Computed values

GaIn2Sc2N5 in #160, at a pressure of 20 GPa by DFT-PBEsol -> volume per atom 10.5 Å³ per atom
Bi2GeN in P63/mmc, on the lattice of Sc2GeN by SCAN -> N(E) within ~0.2 eV of EF 0.398 states/eV per atom
Cd4SSe2Te in #115 by DFT-r2SCAN -> formation enthalpy -0.70 eV atom⁻¹
K2PtBr6 (potassium hexabromoplatinate(IV)) in #128, (001) plane strained biaxially by +2.25%, remaining dimensions unchanged by PET-OMAD-S (machine-learned potential) -> E(ε) − E(0) 2.252 meV per atom, half-trace of the in-plane stress tensor (compression negative) 0.509 GPa
C10H8Cl2CuI2N2 in #2 by HSEsol -> calculated band-gap energy 2.86 eV
ZrPd5Ga in P4/mmm, -1% uniaxial strain along [001] by DFT-PBEsol -> calculated band-gap energy 0.00 eV
Zr2SrBaO6 in #44 by DFT-PBEsol (remark: doubtful) -> reciprocal of the direction-averaged inverse hole effective mass 2.433 m_0
Ga2Zn3Se6 in #146 by PET-MAD-S 1.6 (machine-learned potential) -> formation enthalpy -0.79 eV atom⁻¹